compound; space group; method; G_VRH [GPa]; E_VRH [GPa]; elastic stiffness coefficient c11 [GPa]; elastic stiffness coefficient c12 [GPa]; elastic stiffness coefficient c44 [GPa]; Poisson's ratio (Voigt–Reuss–Hill average)
WRb₂Cl₆; Fm3̄m; PET-OMat-S (machine-learned potential); 5.03; 13.20; 15.86; 9.67; 6.96; 0.312